Simulation summary

LAK on r2SCAN geometries run on glassy InGaZnO4, In atom (bonded to 6 O; 3.64 Å from the defect) at an O vacancy (charge +2; the missing O was bonded to 2 In and 1 Zn; nearest metals In at 1.9 Å, In at 2.3 Å, Zn at 2.4 Å, Ga at 3.4 Å and Ga at 3.5 Å) (remark: such values missed their lab check, which had only other elements; a learned potential made the glass; includes a lasting rearrangement of the glass) finished: ¹¹⁵In C_Q = -325 MHz